Computed values

Calculations on lonsdaleite-type tin with optB86b-vdW yield a theoretical VBM–CBM gap of 0.00 eV. Experimentally, Sn (α (gray tin)) has a band gap of 0.0 eV.
Calculations on a sheet of Sn₂SiGeSe₈ (+4.8% biaxial strain in its plane) with PBE yield an ionization energy of 6.14 eV.